Q: What does rev-vdW-DF2 give for InTa₃ (P4/mmm) (+2.4% isotropic strain within the (100) plane)?
A: The volume is 19 Å³/atom.

Task: estimate the DFT (r2SCAN) result for AlGaInAs₃ (Cc) (remark: doubtful).
Answer: mean electronic relative permittivity 10.50 and long-wavelength refractive index (mean over directions) 3.240

Task: estimate the HSE06+BSE result for NbLaBa₂O₆ (R3̄) (-1.6% isotropic strain within the (0001) plane) (remark: doubtful).
Answer: binding energy of the lowest direct exciton 0.660 eV, energy of the lowest bright exciton 4.321 eV and refractive index at 589 nm with excitons 2.233

Task: estimate the vdW-DF-cx result for VTlBr₆ (C2/m).
Answer: mean electron effective mass 1.27 m_e

Task: estimate the LC-ωPBE result for Zn₃Ca₂BaO₃S₃ (R3).
Answer: bulk modulus 75 GPa

Q: What does DFT-PBEsol give for Ni₂MoV₅ (P4̄m2)?
A: The volume is 13 Å³/atom.

Q: What does DFT-PBEsol give for HfTa5C6 (P-3m1)?
A: The phonon-limited resistivity at 300 K is 20 μΩ cm.

Task: estimate the r²SCAN+SOC result for RhNb₄ (I4/m).
Answer: volume 17 Å³/atom